First-principles data

DFT-r2SCAN gives P₂Se₅ (phosphorus pentaselenide) (Fdd2) (remark: doubtful) an electron band mass of 1.10 m_0. rMGGAC gives IrTeI (P3m1) an electron band mass of 0.82 m_0. DFT-r2SCAN gives Mg4ZnO5 (I4/m) an electron band mass of 0.35 m_0. DFT-PBEsol predicts that ordered Sr₂OI₀.₅Br₁.₅ (Cm) has an electron band mass of 0.32 m_0.